Simulation summary

At the HSE06 on r²SCAN geometries level, an O atom (neighbours Zn at 1.94 Å (which has 4 O), Zn at 2.03 Å (3 O), In at 2.11 Å (5 O), Zn at 2.22 Å (5 O); 3.25 Å from the defect) at an O vacancy (charge 0; the missing O was bonded to 3 In and 2 Zn; nearest metals Zn at 1.6 Å, In at 1.9 Å, In at 2.4 Å, Zn at 2.4 Å and In at 2.7 Å) in amorphous indium zinc oxide with an atomic In:Zn ratio of 1:2 (remark: such values missed their lab check; a learned potential made the glass; includes a lasting rearrangement of the glass) shows a ¹⁷O quadrupolar coupling constant C_Q of -2.54 MHz and a quadrupolar asymmetry parameter η_Q of 0.79.

At the r²SCAN level, an O atom (bonded to 2 In and 2 Zn; 3.80 Å from the defect) at interstitial H (charge -1; as H on metal; nearest metals Zn at 1.6 Å, Zn at 1.7 Å, Ga at 2.5 Å, Zn at 2.5 Å and Ga at 3.0 Å) in amorphous InGaZnO_x (In/Ga/Zn molar ratio 2/1/3) (remark: such values missed their lab check; a learned potential made the glass; usually not the lowest form at this charge) shows a ¹⁷O quadrupolar coupling constant C_Q of -2.06 MHz and a quadrupolar asymmetry parameter η_Q of 0.80.